With r²SCAN+rVV10, we obtain for the point defect B_Sb in stibnite antimony trisulfide in Pnma (on the 4c site with 6 S neighbours at a mean 2.84 Å) a nearest-neighbour B–S distance, charge state 0 of 1.82 Å, a Δr(B) from the lattice site, q = 0 of 1.17 Å, a nearest-neighbour B–S distance, charge state -2 of 1.78 Å and a Δr(B) from the lattice site, q = -2 of 1.39 Å.